Calculated properties

* KLiTaNbO$_6$ in #146: MACE-MPA-0+D3(BJ) (machine-learned potential) (remark: doubtful: the cell and its end members may not have kept one structure) energy of mixing from KLiTa2O6 and KLiNb2O6 in the R3 structure 1.063 meV/atom